According to r²SCAN on HSE06 geometries, a substitutional platinum impurity in carbon [Fd$\bar{3}$m] (charge -1, spin 3/2, about Td symmetry, nucleus: C with 4 C at 1.54 to 1.56 Å, 2.96 Å from the atom with the most spin, mean of 12 alike) (remark: in a test radical the isotropic part was over 25% off the all-electron value) has an isotropic HFCC for ¹³C of 5.87 MHz and an anisotropic ¹³C HFC A$_{aniso}$ (A∥ = A$_{iso}$ + 2A_aniso) of -0.38 MHz.

At the DD-PBE0 on HSE06 geometries level, gallium substituting for silicon next to a silicon-on-carbon antisite defect in 4H-carborundum (4H polytype, charge 0, spin 1/2, on the hexagonal site of Si and the quasi-cubic site of C, about Cs symmetry, nucleus: C with 3 Si at 1.86 to 1.87 Å and 1 Ga at 1.96 Å, 3.21 Å from the atom with the most spin, mean of 2 alike) shows an isotropic HFCC for ¹³C of 10.2 MHz, an anisotropic ¹³C HFC A$_{aniso}$ (A∥ = A$_{iso}$ + 2A_aniso) of 7.70 MHz and a Voronoi spin population of the atom of 0.070 electrons.